First-principles data

Calculations on conduction-band electrons in Ba<sub>2</sub>Ti<sub>3</sub>O<sub>8</sub> (space group C2/m) with r2SCAN with spin–orbit coupling yield a Seebeck coefficient at 900 K (doping 1e+18 per cm³) of -812 μV/K, a Seebeck coefficient at 900 K (doping 1e+19 per cm³) of -613 μV/K, a Seebeck coefficient at 900 K (doping 1e+20 per cm³) of -415 μV/K and a Seebeck coefficient at 900 K (doping 1e+21 per cm³) of -218 μV/K.

Calculations on holes in SrYAuSe3 (space group P21/m) with HSE06 with spin–orbit coupling yield a Seebeck coefficient at 900 K (doping 1e+18 per cm³) of 440 μV/K, a Seebeck coefficient at 900 K (doping 1e+19 per cm³) of 428 μV/K, a Seebeck coefficient at 900 K (doping 1e+20 per cm³) of 234 μV/K and a Seebeck coefficient at 900 K (doping 1e+21 per cm³) of 49 μV/K.

With r2SCAN with spin–orbit coupling, we obtain for holes in Lu<sub>3</sub>BiO<sub>3</sub> (space group C2/m) (remark: The undoped crystal's own electrons and holes change the coefficient by 10 μV/K or more up to 10¹⁸ per cm³ at 300 K, up to 10¹⁹ at 600 K and up to 10²⁰ at 900 K, and the second set's often at heavier doping and lower temperature too. Those values hang on the gap, and on giving electrons and holes the same relaxation time. r2SCAN usually makes a gap too narrow. HSE06 gives these bands a gap of 0.48 eV) a Seebeck coefficient at 900 K (doping 1e+18 per cm³) of 216 μV/K, a Seebeck coefficient at 900 K (doping 1e+19 per cm³) of 217 μV/K, a Seebeck coefficient at 900 K (doping 1e+20 per cm³) of 204 μV/K and a Seebeck coefficient at 900 K (doping 1e+21 per cm³) of 71 μV/K.

With r2SCAN with spin–orbit coupling, we obtain for holes in LaYCu<sub>2</sub>O<sub>4</sub> (space group P-3m1) a Seebeck coefficient at 900 K (doping 1e+18 per cm³) of 903 μV/K, a Seebeck coefficient at 900 K (doping 1e+19 per cm³) of 705 μV/K, a Seebeck coefficient at 900 K (doping 1e+20 per cm³) of 506 μV/K and a Seebeck coefficient at 900 K (doping 1e+21 per cm³) of 308 μV/K.

With HSE06 with spin–orbit coupling, we obtain for conduction-band electrons in Ba<sub>2</sub>LaAuO<sub>6</sub> (space group Fm-3m) a Seebeck coefficient at 900 K (doping 1e+18 per cm³) of -717 μV/K, a Seebeck coefficient at 900 K (doping 1e+19 per cm³) of -519 μV/K, a Seebeck coefficient at 900 K (doping 1e+20 per cm³) of -320 μV/K and a Seebeck coefficient at 900 K (doping 1e+21 per cm³) of -127 μV/K.

With HSE06 with spin–orbit coupling, we obtain for conduction-band electrons in C<sub>2</sub>H<sub>9</sub>NO<sub>6</sub>P<sub>2</sub> (space group P-1) a Seebeck coefficient at 900 K (doping 1e+18 per cm³) of -598 μV/K, a Seebeck coefficient at 900 K (doping 1e+19 per cm³) of -400 μV/K, a Seebeck coefficient at 900 K (doping 1e+20 per cm³) of -208 μV/K and a Seebeck coefficient at 900 K (doping 1e+21 per cm³) of -64 μV/K.

Calculations on holes in ZrSnO<sub>4</sub> (space group C2/c) with r2SCAN with spin–orbit coupling yield a Seebeck coefficient at 900 K (doping 1e+18 per cm³) of 873 μV/K, a Seebeck coefficient at 900 K (doping 1e+19 per cm³) of 675 μV/K, a Seebeck coefficient at 900 K (doping 1e+20 per cm³) of 478 μV/K and a Seebeck coefficient at 900 K (doping 1e+21 per cm³) of 287 μV/K.

Calculations on conduction-band electrons in lithium hexafluorophosphate (LiPF<sub>6</sub>) (space group R-3) with r2SCAN with spin–orbit coupling yield a Seebeck coefficient at 900 K (doping 1e+18 per cm³) of -604 μV/K, a Seebeck coefficient at 900 K (doping 1e+19 per cm³) of -406 μV/K, a Seebeck coefficient at 900 K (doping 1e+20 per cm³) of -216 μV/K and a Seebeck coefficient at 900 K (doping 1e+21 per cm³) of -71 μV/K.

With r2SCAN with spin–orbit coupling, we obtain for holes in LaBiO<sub>2</sub>Te (space group I4mm) (remark: The undoped crystal's own electrons and holes change the coefficient by 10 μV/K or more up to 10¹⁸ per cm³ at 600 K and up to 10¹⁹ at 900 K, and the second set's often at heavier doping and lower temperature too. Those values hang on the gap, and on giving electrons and holes the same relaxation time. r2SCAN usually makes a gap too narrow. HSE06 gives these bands a gap of 1.01 eV) a Seebeck coefficient at 900 K (doping 1e+18 per cm³) of 125 μV/K, a Seebeck coefficient at 900 K (doping 1e+19 per cm³) of 538 μV/K, a Seebeck coefficient at 900 K (doping 1e+20 per cm³) of 386 μV/K and a Seebeck coefficient at 900 K (doping 1e+21 per cm³) of 188 μV/K.

With r2SCAN with spin–orbit coupling, we obtain for conduction-band electrons in GaAl<sub>2</sub>As<sub>3</sub> (space group Cc) a Seebeck coefficient at 900 K (doping 1e+18 per cm³) of -654 μV/K, a Seebeck coefficient at 900 K (doping 1e+19 per cm³) of -456 μV/K, a Seebeck coefficient at 900 K (doping 1e+20 per cm³) of -267 μV/K and a Seebeck coefficient at 900 K (doping 1e+21 per cm³) of -124 μV/K.

Calculations on holes in GaAlS<sub>3</sub> (space group Cc) with HSE06 with spin–orbit coupling yield a Seebeck coefficient at 900 K (doping 1e+18 per cm³) of 754 μV/K, a Seebeck coefficient at 900 K (doping 1e+19 per cm³) of 556 μV/K, a Seebeck coefficient at 900 K (doping 1e+20 per cm³) of 358 μV/K and a Seebeck coefficient at 900 K (doping 1e+21 per cm³) of 164 μV/K.

Calculations on holes in CaAl2O4 (space group P21/m) with HSE06 with spin–orbit coupling yield a Seebeck coefficient at 900 K (doping 1e+18 per cm³) of 724 μV/K, a Seebeck coefficient at 900 K (doping 1e+19 per cm³) of 526 μV/K, a Seebeck coefficient at 900 K (doping 1e+20 per cm³) of 330 μV/K and a Seebeck coefficient at 900 K (doping 1e+21 per cm³) of 158 μV/K.

With HSE06 with spin–orbit coupling, we obtain for conduction-band electrons in CaSn<sub>4</sub>Te<sub>5</sub> (space group Immm) a Seebeck coefficient at 900 K (doping 1e+18 per cm³) of -38 μV/K, a Seebeck coefficient at 900 K (doping 1e+19 per cm³) of -344 μV/K, a Seebeck coefficient at 900 K (doping 1e+20 per cm³) of -223 μV/K and a Seebeck coefficient at 900 K (doping 1e+21 per cm³) of -120 μV/K.

With r2SCAN with spin–orbit coupling, we obtain for holes in hexagonal lanthanum oxysulfide (space group P-3m1) a Seebeck coefficient at 900 K (doping 1e+18 per cm³) of 778 μV/K, a Seebeck coefficient at 900 K (doping 1e+19 per cm³) of 579 μV/K, a Seebeck coefficient at 900 K (doping 1e+20 per cm³) of 383 μV/K and a Seebeck coefficient at 900 K (doping 1e+21 per cm³) of 198 μV/K.

Calculations on conduction-band electrons in Ba<sub>2</sub>ScGaO<sub>5</sub> (space group Imma) with HSE06 with spin–orbit coupling yield a Seebeck coefficient at 900 K (doping 1e+18 per cm³) of -573 μV/K, a Seebeck coefficient at 900 K (doping 1e+19 per cm³) of -376 μV/K, a Seebeck coefficient at 900 K (doping 1e+20 per cm³) of -189 μV/K and a Seebeck coefficient at 900 K (doping 1e+21 per cm³) of -56 μV/K.

Calculations on holes in andalusite (Al<sub>2</sub>SiO<sub>5</sub>) with HSE06 with spin–orbit coupling yield a Seebeck coefficient at 900 K (doping 1e+18 per cm³) of 816 μV/K, a Seebeck coefficient at 900 K (doping 1e+19 per cm³) of 618 μV/K, a Seebeck coefficient at 900 K (doping 1e+20 per cm³) of 420 μV/K and a Seebeck coefficient at 900 K (doping 1e+21 per cm³) of 224 μV/K.

With r2SCAN with spin–orbit coupling, we obtain for holes in SrAg2O2 (space group I41/amd) a Seebeck coefficient at 900 K (doping 1e+18 per cm³) of 769 μV/K, a Seebeck coefficient at 900 K (doping 1e+19 per cm³) of 571 μV/K, a Seebeck coefficient at 900 K (doping 1e+20 per cm³) of 374 μV/K and a Seebeck coefficient at 900 K (doping 1e+21 per cm³) of 186 μV/K.

Calculations on holes in orthorhombic lithium orthothiostannate with r2SCAN with spin–orbit coupling yield a Seebeck coefficient at 900 K (doping 1e+18 per cm³) of 754 μV/K, a Seebeck coefficient at 900 K (doping 1e+19 per cm³) of 556 μV/K, a Seebeck coefficient at 900 K (doping 1e+20 per cm³) of 360 μV/K and a Seebeck coefficient at 900 K (doping 1e+21 per cm³) of 178 μV/K.

With r2SCAN with spin–orbit coupling, we obtain for holes in GeRuSe (space group Pmn21) (remark: The undoped crystal's own electrons and holes change the coefficient by 10 μV/K or more up to 10¹⁸ per cm³ at 600 K and up to 10²⁰ at 900 K, and the second set's often at heavier doping and lower temperature too. Those values, of which some even have their sign reversed, hang on the gap, and on giving electrons and holes the same relaxation time. r2SCAN usually makes a gap too narrow. HSE06 gives these bands a gap of 1.10 eV) a Seebeck coefficient at 900 K (doping 1e+18 per cm³) of -69 μV/K, a Seebeck coefficient at 900 K (doping 1e+19 per cm³) of 214 μV/K, a Seebeck coefficient at 900 K (doping 1e+20 per cm³) of 416 μV/K and a Seebeck coefficient at 900 K (doping 1e+21 per cm³) of 235 μV/K.

Calculations on holes in Y<sub>3</sub>InO<sub>6</sub> (space group Cmc2<sub>1</sub>) with r2SCAN with spin–orbit coupling yield a Seebeck coefficient at 900 K (doping 1e+18 per cm³) of 830 μV/K, a Seebeck coefficient at 900 K (doping 1e+19 per cm³) of 631 μV/K, a Seebeck coefficient at 900 K (doping 1e+20 per cm³) of 433 μV/K and a Seebeck coefficient at 900 K (doping 1e+21 per cm³) of 236 μV/K.

With r2SCAN with spin–orbit coupling, we obtain for holes in HgGeS (space group P3m1) (remark: The undoped crystal's own electrons and holes change the coefficient by 10 μV/K or more up to 10¹⁸ per cm³ at 600 K and up to 10¹⁹ at 900 K, and the second set's often at heavier doping and lower temperature too. Those values hang on the gap, and on giving electrons and holes the same relaxation time. r2SCAN usually makes a gap too narrow. HSE06 gives these bands a gap of 0.94 eV) a Seebeck coefficient at 900 K (doping 1e+18 per cm³) of 20 μV/K, a Seebeck coefficient at 900 K (doping 1e+19 per cm³) of 467 μV/K, a Seebeck coefficient at 900 K (doping 1e+20 per cm³) of 317 μV/K and a Seebeck coefficient at 900 K (doping 1e+21 per cm³) of 147 μV/K.

With HSE06 with spin–orbit coupling, we obtain for conduction-band electrons in apatite-type Ba<sub>10</sub>(PO<sub>4</sub>)<sub>6</sub>S a Seebeck coefficient at 900 K (doping 1e+18 per cm³) of -659 μV/K, a Seebeck coefficient at 900 K (doping 1e+19 per cm³) of -461 μV/K, a Seebeck coefficient at 900 K (doping 1e+20 per cm³) of -264 μV/K and a Seebeck coefficient at 900 K (doping 1e+21 per cm³) of -63 μV/K.

With HSE06 with spin–orbit coupling, we obtain for conduction-band electrons in α-zinc pyrovanadate (space group C2/c) a Seebeck coefficient at 900 K (doping 1e+18 per cm³) of -778 μV/K, a Seebeck coefficient at 900 K (doping 1e+19 per cm³) of -580 μV/K, a Seebeck coefficient at 900 K (doping 1e+20 per cm³) of -381 μV/K and a Seebeck coefficient at 900 K (doping 1e+21 per cm³) of -181 μV/K.

With r2SCAN with spin–orbit coupling, we obtain for holes in Ag2In2SiSe6 (space group Cc) (remark: The undoped crystal's own electrons and holes change the coefficient by 10 μV/K or more up to 10¹⁸ per cm³ at 900 K, and the second set's often at heavier doping and lower temperature too. Those values hang on the gap, and on giving electrons and holes the same relaxation time. r2SCAN usually makes a gap too narrow. HSE06 gives these bands a gap of 1.41 eV) a Seebeck coefficient at 900 K (doping 1e+18 per cm³) of 301 μV/K, a Seebeck coefficient at 900 K (doping 1e+19 per cm³) of 513 μV/K, a Seebeck coefficient at 900 K (doping 1e+20 per cm³) of 326 μV/K and a Seebeck coefficient at 900 K (doping 1e+21 per cm³) of 154 μV/K.